First-principles data

Calculations on GeNCl in Pca21 with hybrid DFT (HSE06) yield a calculated least direct gap of 4.85 eV. With r2SCAN+U, we obtain for CsCoFeO4 in P2221 a largest atomic moment of 3.56 μB, a magnetisation of 0.00 T and a lead of parallel spins over the best other order of -566 meV per magnetic atom. With hybrid DFT (HSE06), we obtain for CsRbCaSi4 in P21/m a calculated band gap of 2.10 eV. With vdW-DF-cx, we obtain for TaCu2NaSe4 in I-42m, no. 121 a net moment of 0.00 μB/atom. With r2SCAN+rVV10, we obtain for Sn2K3O4F3 in I4/mmm, no. 139 a net moment of 0.00 μB/atom. With DFT-PBE, we obtain for BaSc2O4 in P21/m an energy of formation of -3.29 eV/atom. With DFT (r2SCAN), we obtain for LaCuSiS4 in I-4 a volume of 21.6 Å³/atom. Calculations on MnNiSe2 in C2, no. 5 with DFT (r2SCAN) yield a net moment of 0.75 μB/atom.